formula & system & method & remark & result \\
\hline
gaseous SbH2Ph & name: dihydrido(phenyl)antimony & G0W0@ωB97X-D3(BJ)//ωB97X-D3(BJ) & not checked against measurements & binding energy of occupied level 8 (counted from the highest, with levels of like energy grouped) 14.6 eV; binding energy of occupied level 9 (counted from the highest, with levels of like energy grouped) 15.3 eV; binding energy of occupied level 10 (counted from the highest, with levels of like energy grouped) 16.9 eV; binding energy of occupied level 11 (counted from the highest, with levels of like energy grouped) 18.2 eV; binding energy of occupied level 12 (counted from the highest, with levels of like energy grouped) 19.6 eV; binding energy of occupied level 13 (counted from the highest, with levels of like energy grouped) 19.7 eV \\
gaseous GaH3(thf) & name: trihydrido(tetrahydrofuran)gallium & G0W0@ωB97X-D3(BJ)//ωB97X-D3(BJ) & not checked against measurements & binding energy of occupied level 8 (counted from the highest, with levels of like energy grouped) 15.5 eV; binding energy of occupied level 9 (counted from the highest, with levels of like energy grouped) 16.5 eV; binding energy of occupied level 10 (counted from the highest, with levels of like energy grouped) 17.8 eV; binding energy of occupied level 11 (counted from the highest, with levels of like energy grouped) 18.0 eV; binding energy of occupied level 12 (counted from the highest, with levels of like energy grouped) 20.5 eV; binding energy of occupied level 13 (counted from the highest, with levels of like energy grouped) 20.8 eV \\
gaseous Ca(O2CH)2 & name: bis(formato)calcium & G0W0@ωB97X-D3(BJ)//ωB97X-D3(BJ) & not checked against measurements & binding energy of occupied level 8 (counted from the highest, with levels of like energy grouped) 33.3 eV \\
gaseous GeFCl & name: chlorofluorogermylene & G0W0@ωB97X-D3(BJ)//ωB97X-D3(BJ) & not checked against measurements & binding energy of occupied level 8 (counted from the highest, with levels of like energy grouped) 25.0 eV; binding energy of occupied level 9 (counted from the highest, with levels of like energy grouped) 36.0 eV \\